Simulation summary

Compound, Space group, System, Functional, Remark, "Lowest principal value of the elastic dipole (positive if it expands the crystal) (charge -1, Fermi level at the valence band top) [eV]", "Middle principal value of the elastic dipole (positive if it expands the crystal) (charge -1, Fermi level at the valence band top) [eV]", "Highest principal value of the elastic dipole (positive if it expands the crystal) (charge -1, Fermi level at the valence band top) [eV]"
monoclinic HfO2, P21/c, "Lu on Hf's site next to Nb on Hf's site, in its lowest form at each charge", HSEsol, the supercell may bias an open shell's anisotropy; not checked against measurements, 2.9, 3.7, 8.4